rhombohedral Ge4SF6 (R3) / N12-SX / calculated minimum direct band gap: 4.359 eV